Within r²SCAN, the (100) surface of Mn2Hg5 (P4/mbm) (4.9 Å film) is found to have a net magnetization of 1.29 Bohr magnetons per atom.
A thin (100)-oriented layer of SrMgPd (about 8 Å thick) was studied in PBEsol, where its density of electronic states g(E) within roughly 0.2 eV on either side of the Fermi level equals 0.413 states/eV per atom.
the (100) LaNiGe3 surface (I4mm) (4.4 Å film) was studied in HSE06, where its electron work function equals 4.28 eV.
the (100) SrAgIn2Sn surface (I4mm) (6.9 Å film) was studied in PBEsol, where its density of electronic states g(E) within roughly 0.2 eV on either side of the Fermi level equals 0.439 states/eV per atom.
Ra2AuO3 (Immm) was studied in PET-MAD-S 1.6 (machine-learned potential), where its volume per atom equals 19.8 Å³ per atom.
Within AM05, a neutral Tl-on-Na antisite (site 2 of 2) in Na2AgTlF6 (R3) (30-atom cell) is found to have a calculated widest DOS gap near the Fermi level EF of 1.734 eV and a calculated energy gap between occupied and unoccupied states of 1.091 eV.
Li substituting for Mg in BaMg2Sb2 (I4/mmm) (1 in 18) was studied in HSE06, where its calculated widest DOS gap near the Fermi level EF equals 0.643 eV and its calculated energy gap between occupied and unoccupied states equals 0.000 eV.
Within vdW-DF2, the (100) surface of CsCu5Se3 (Pmma) (19.8 Å film) (remark: doubtful: it includes the strain energy of another functional's geometry) is found to have a surface energy per unit area of 0.36 J/m2.
Within HSE06, a substitutional Zr impurity at the Ti site in Ti2Pd5 (P-1) (1 in 8) is found to have a substitution energy of -0.38 eV.
VCo3 (Pm-3m) was studied in BEEF-vdW, where its density of electronic states g(E) within roughly 0.4 eV on either side of the Fermi level equals 1.085 states/eV per atom.
the (110) MgZrNi2 surface (Fm-3m) (4.4 Å film) was studied in HSE06, where its electron work function equals 3.61 eV.
Zr4CoPd (P4/mcc) was studied in PET-OMat-S (machine-learned potential), where its formation energy per atom equals -0.38 eV per atom.
The (010) surface of Rh2O3 (Pbcn) (10.3 Å film) was studied in HSE12, where its conduction band minimum below the vacuum level equals 5.06 eV.
Within HSE06, the (100) In4S3Se3 surface (C2) (14.7 Å film) is found to have a conduction band minimum below the vacuum level of 5.20 eV.
Within PBEsol, the (100) Ti3Pt2NiGe3 surface (Imm2) (8.2 Å film) is found to have a surface energy per unit area of 2.20 J/m2.
AgCu (P4/nmm) was studied in vdW-DF-C09, where its density of electronic states g(E) within roughly 0.2 eV on either side of the Fermi level equals 0.290 states/eV per atom.
A neutral Ti-site vacancy in HfTi3C2 (P-3m1) (36-atom cell, from the pure elements) was studied in PET-MAD-S 1.6 (machine-learned potential), where its energy of formation equals 4.61 eV.
Within LDA, Ti2MoGe6 (C222) is found to have a calculated band gap of 0.00 eV.
Within PBEsol, Zn3Al (P4/mmm) (remark: doubtful) is found to have a mean magnitude of the group velocity on the Fermi surface of 11.72 10⁵ m/s.
The (0001) surface of Co3PtNi3 (P63/m) (4.1 Å film) was studied in r²SCAN, where its density of electronic states g(E) within roughly 0.2 eV on either side of the Fermi level equals 1.002 states/eV per atom, its degree of spin polarisation around EF equals -73.69 % and its largest local spin magnetic moment μ_spin equals 2.133 Bohr magnetons.
Within rVV10, Hf4TiS10 (P-3m1) is found to have a calculated widest DOS gap near the Fermi level EF of 0.429 eV and a calculated energy gap between occupied and unoccupied states of 0.429 eV.
Within MACE-MPA-0 (machine-learned potential), the (001) surface of MgCd4O5 (I4/m) (4.6 Å film) is found to have a surface energy per unit area of 0.56 J/m2.
Within PBEsol+DMFT, a substitutional Si impurity at the Ge site (site 2 of 3) in HoCr6Ge6 (P6/mmm) (16.7% Si) is found to have a largest screened d-shell local moment in the paramagnetic phase of 0.386 Bohr magnetons and a largest instantaneous d-electron local moment of 1.971 Bohr magnetons.
the (11-20) Ni2AuSn4 surface (R-3m) (6.3 Å film) was studied in HSEsol (remark: doubtful: it includes the strain energy of another functional's geometry), where its surface energy per unit area equals 1.03 J/m2.